Computed values

PET-OMat-S (machine-learned potential) predicts that the (001) surface of PtPd₂ (I4/mmm) (11.9 Å film) has a surface energy per unit area of 1.58 J m⁻². DFT (LDA) predicts that the (010) surface of Cd₅HgS₆ (Cm) (18.9 Å film) (remark: doubtful: it includes the strain energy of another functional's geometry) has a surface energy per unit area of 0.57 J m⁻².